First-principles data

A (100)-oriented surface of double perovskite WMgSr2O6 (I4/m) (film thickness 11.1 Å) was studied in r2SCAN, where its electron affinity equals 3.4 eV.
MoNbW2Ti4Si8 (Amm2) was studied in r2SCAN, where its density of states within about 0.4 eV of the Fermi level equals 0.415 states/eV per atom and its energy of mixing from Ti2WMoSi4 and Ti2WNbSi4 in the Pmm2 structure equals -0.621 meV/atom.
Within LDA (VWN), LiSr3 (Fm-3m) (remark: doubtful: it includes the strain energy of another functional's geometry) is found to have an energy of mixing from Sr and Li in the Im-3m structure of 103.0 meV/atom.
Within PW91, Ru substituting for Os in Os (P63/mmc) (1 in 36) is found to have a density of states within about 0.4 eV of the Fermi level of 0.575 states/eV per atom.
Within PBEsol, a neutral Si monovacancy in SnGeSi2O8 (Cmmm) (supercell of 24 atoms) is found to have a mean outward shift of the defect site's first shell of neighbours of 0.157 Å and a largest shift of a host atom of 0.291 Å.
Within LDA, Sb on the Sn site in Sn4Au (C2/c) (sublattice concentration 1/24) is found to have a density of states within about 0.4 eV of the Fermi level of 0.417 states/eV per atom.
In experiments on bulk KCl (Fm-3m), the band gap is 8.4 eV (direct). Within rSCAN, the (110) surface of rock-salt KCl (Fm-3m) (6.6 Å film) is found to have a calculated band gap of 4.9 eV.
Within PBEsol, a (100)-oriented surface of AlSc3N4 (I4/mmm) (film thickness 6.6 Å) is found to have a mean distance to the nearest neighbour of 2.108 Å, a distance between the film's outermost nuclei of 4.395 Å and a shortest distance between two atoms of 1.992 Å.